When NaLuTi2O6 [R3] is calculated with r²SCAN, on the structure from HSE06, the ε_∞ (r2SCAN) is 4.49. We ran r²SCAN, on the structure from HSE06 on MgHF [C2/m, No. 12] and found that its ε_∞ (r2SCAN) is 2.03. We ran r²SCAN, on the structure from r²SCAN on Na5H5B6O14 [P-1, No. 2] and found that its ε_∞ (r2SCAN) is 2.36. When lead bismuth oxyiodide (PbBiO2I) [Cmcm, No. 63] is calculated with r²SCAN, on the structure from HSE06, the ε_∞ (r2SCAN) is 6.16.